crystal & space group & functional & result \\
\hline
LuHPo & P-6m2, no. 187 & r2SCAN meta-GGA & ⟨V_Bader⟩(Lu) 14.9 Å^3; ⟨V_Bader⟩(H) 8.5 Å^3; ⟨V_Bader⟩(Po) 35.5 Å^3 \\
ReO2F3 & P21/c, no. 14 & r2SCAN+rVV10 & computed min. direct gap (incl. SOC) 3.97 eV \\
Ag5Te3 & I4/mcm, no. 140 & r2SCAN+rVV10 & computed fundamental gap including spin–orbit effects 0.00 eV \\
RbPH & P1, no. 1 & r2SCAN+rVV10 & mean net atomic charge of Rb from Bader analysis 0.80 e; mean net atomic charge of P from Bader analysis -0.22 e; mean net atomic charge of H from Bader analysis -0.58 e \\